Calculated properties

A Ga atom (bonded to 4 O; 3.71 Å from the defect) at interstitial H (charge -1; as H on metal; nearest metals In at 1.7 Å, Ga at 3.1 Å, Ga at 3.5 Å, Zn at 3.7 Å and Ga at 3.7 Å) in low-density amorphous structure of InGaZnO₄ at 5.24 grams per cubic centimetre was studied in r2SCAN (remark: not checked against measurements; a learned potential made the glass; usually not the lowest form at this charge; without the cell's charged background, about 0.2 eV higher per unit of positive charge; with the core hole its sign may differ), where its initial-state gallium 1s core-electron binding energy minus its mean value in the film without defects equals 0.10 eV and its initial-state chemical shift of the Ga 1s XPS binding energy from the same atom's defect-free value equals -0.20 eV.